DFT results

Compound & Space group & System & Theory & Remark & Substitution energy [eV] \\
\hline
Na2MgC2O6 & R-3 & Si substituting for C, 1 in 8 & optB88-vdW & doubtful: it includes the strain energy of another functional's geometry & -2.16 \\
monoclinic La$_3$Ir$_8$In & Cm, no. 8 & Ru$_{\mathrm{Ir}}$ (site 2 of 4), 1/24 substitution & PET-OMat-S (machine-learned potential) & doubtful & 0.93 \\
monoclinic PdNb$_2$Se$_6$ & C2/m, no. 12 & As$_{\mathrm{Se}}$ (site 2 of 3), 1/30 substitution & PET-OMat-S (machine-learned potential) & doubtful: it includes the strain energy of another functional's geometry & 1.28 \\
CaY2HfP4 & P2/m & Nb substituting for Hf, 1 in 4 & PBEsol & - & 1.45 \\
L12 TaIr$_3$ & - & Sc$_{\mathrm{Ta}}$, 1/8 substitution & MS-B86bl & doubtful: it includes the strain energy of another functional's geometry & -0.01 \\
monoclinic ordered In$_{0.5}$Ga$_{0.5}$N & Pm, no. 6 & Cd$_{\mathrm{Ga}}$ (site 2 of 3), 1/6 substitution & HSE06 & doubtful: it includes the strain energy of another functional's geometry & 4.06 \\
TlGaF6 & R-3 & Hg substituting for Tl, 1 in 4 & LDA & doubtful: it includes the strain energy of another functional's geometry & 3.38 \\
rhombohedral CdInSbSe & R3m, no. 160 & Zn$_{\mathrm{Cd}}$, 1/7 substitution & mBEEF & doubtful: it includes the strain energy of another functional's geometry & 0.24 \\
hexagonal Ti$_2$InN & P6$_3$/mmc, no. 194 & Sn$_{\mathrm{In}}$, 1/8 substitution & r2SCAN-L & doubtful: it includes the strain energy of another functional's geometry & 0.08 \\
WMoC2 & Imm2 & S substituting for C (next to 4 Mo and 2 W), 1 in 16 & r2SCAN+SOC & doubtful: it includes the strain energy of another functional's geometry & 0.42 \\
Ga3Al5As6Sb2 & Cm & Sn substituting for Sb (next to 3 Al and 1 Ga), 1 in 6 & r2SCAN & - & 1.17 \\
rocksalt PbTe & - & substitutional vanadium impurity at the Pb site, 1/16 substitution & LDA & doubtful: it includes the strain energy of another functional's geometry & 2.05 \\
chalcopyrite MgSiAs2 & I-42d & Ag substituting for Si, 1 in 16 & r2SCAN & - & 2.93 \\
tetragonal ScZr$_4$N$_4$ & I4/m, no. 87 & C$_{\mathrm{N}}$, 1/16 substitution & r2SCAN & - & 1.56 \\
Bi2Fe4O9 & Pbam & Cd substituting for Bi, 1 in 4 & SOGGA & not the ground state; doubtful: it includes the strain energy of another functional's geometry & 1.15 \\
Cs4CdZnPb2 & C2/m & Al substituting for Zn, 1 in 4 & r2SCAN+rVV10 & - & 0.46 \\
tetragonal MgV$_2$O$_4$ & I4$_1$/amd, no. 141 & Ta$_{\mathrm{V}}$, 1/8 substitution & PBEsol & doubtful & -0.23 \\
tetragonal RuIr$_3$ & P4/mmm, no. 123 & Au$_{\mathrm{Ir}}$ (next to 8 Ir and 4 Ru), 1/24 substitution & PET-OMat-S (machine-learned potential) & - & 1.33 \\
hexagonal Ti$_3$Sn & - & As$_{\mathrm{Sn}}$, 1/6 substitution & r2SCAN+SOC & - & -0.51 \\
rhombohedral ordered Mg$_{0.25}$Cd$_{0.5}$Zn$_{0.25}$Te & R3m, no. 160 & Sb$_{\mathrm{Te}}$ (next to 1 Cd and 3 Zn), 1/16 substitution & HSE06 & doubtful: it includes the strain energy of another functional's geometry & 1.99 \\
beta-TaNO & P2$_1$/c, no. 14 & Li$_{\mathrm{Ta}}$, 1/8 substitution & r2SCAN & - & 6.99 \\
Cu2HgSnTe4 & I-42m & Fe substituting for Cu, 1 in 8 & r2SCAN+rVV10 & - & 0.67 \\
rhombohedral Au$_8$Al$_3$ & R-3c, no. 167 & Ge$_{\mathrm{Al}}$ (site 3 of 3), 1/12 substitution & r2SCAN+SOC & doubtful: it includes the strain energy of another functional's geometry & 1.75 \\
monoclinic ordered Sb$_2$S$_{1.5}$Se$_{0.5}$Te & Cm, no. 8 & Si$_{\mathrm{Sb}}$ (next to 6 Te), 1/12 substitution & PET-MAD-S 1.6 (machine-learned potential) & doubtful: it includes the strain energy of another functional's geometry & 0.60 \\
hexagonal LiBa$_2$AgP$_2$ & P-6m2, no. 187 & Cd$_{\mathrm{Li}}$, 1/4 substitution & MACE-MPA-0 (machine-learned potential) & - & 0.71 \\
trigonal NbMoN & P3m1, no. 156 & Sn$_{\mathrm{Nb}}$, 1/9 substitution & PBEsol & - & 2.30 \\
trigonal Hg$_5$ZnS$_6$ & P3m1, no. 156 & Cd$_{\mathrm{Hg}}$ (site 2 of 5), 1/20 substitution & r2SCAN+D3(BJ) & - & -1.16 \\
chalcopyrite CdSiAs$_2$ & - & N$_{\mathrm{As}}$, 1/16 substitution & r2SCAN+D4 & - & 0.06 \\
Hf3ZrO & R-3m & Ti substituting for Zr, 1 in 7 & r2SCAN+SOC & doubtful: it includes the strain energy of another functional's geometry & 0.13 \\
hexagonal Mn$_6$IrCo & P-6m2, no. 187 & Pd$_{\mathrm{Co}}$, 1/6 substitution & PET-OMat-S (machine-learned potential) & - & 0.29 \\
orthorhombic MgO & Ibam, no. 72 & N$_{\mathrm{O}}$ (site 1 of 3), 1/24 substitution & SevenNet-0 (machine-learned potential) & - & 5.41 \\
cubic Y$_6$Pt$_{13}$Ga$_4$ & Im-3m, no. 229 & Ni$_{\mathrm{Pt}}$ (next to 6 Y), 1/26 substitution & r2SCAN+rVV10 & doubtful: it includes the strain energy of another functional's geometry & 2.21 \\